Simulation summary

- Mo(CO)6 adsorbed on bare amorphous InGaZnO4, coverage 0.86 per nm², intact: r2SCAN+rVV10 (remark: one small patch, and a learned potential made the glass) sum of the net atomic Bader charges over the adsorbate -0.01 e, adsorption-induced vacuum level shift -0.58 eV